DFT results

second TS in the Mo-O bond-breaking reaction of the MoO3 model cluster MoO2(OH)-OMoO2OH with HF2⁻(aq), 3 further explicit waters, etchant at 1 mol/L, a path on which the metal first binds the new group; at this point: Mo-F forms and H transfer by ωB97M-V/SMD//B3LYP-D4 → Wiberg bond index (WBI) for the Mo-O bond to the departing group 0.77, intrinsic atomic orbital partial charge on the central molybdenum atom 1.96 e, IAO charge q(O) of the leaving atom -0.82 e
aqueous Mo–O cleavage intermediate of MoO2(OH)-OMoO2OH (cluster model for MoO3) with NH3 as the attacking reagent, 3 further explicit waters, etchant at 1 mol/L, a path on which the metal first binds the new group; at this point: with the bond whole and a new group other than water on the metal by ωB97M-V/SMD//B3LYP-D4 → Wiberg bond index (WBI) for the Mo-O bond to the departing group 0.68, intrinsic atomic orbital partial charge on the central molybdenum atom 1.91 e, IAO charge q(O) of the leaving atom -0.85 e, Wiberg bond index (WBI) for the new Mo-N bond 0.36